DFT results

MgO (magnesium oxide), Pd_Mg center, charge 0, spin 1, about Oh symmetry, nucleus: Mg with 6 O at 2.10 to 2.11 Å, 2.98 Å from the atom with the most spin, mean of 12 alike
functional: PBEsol on HSE06 geometries
remark: the isotropic part lacks core polarization
isotropic HFCC of magnesium-25: 0.40 MHz
²⁵Mg axial hyperfine parameter b (A∥ = a + 2b): -0.12 MHz